Ti2GaAl in P4/mmm, +0.75% biaxial strain in the (001) plane by GGA-PBE (remark: without LO-TO splitting) -> top zone-centre optical mode 296 cm^-1
SnPbPSb in No. 160 by DFT-LDA -> N(E) within ~0.2 eV of E_F 0.379 states/eV per atom, mean carrier speed at the Fermi energy 7.173 10⁵ m/s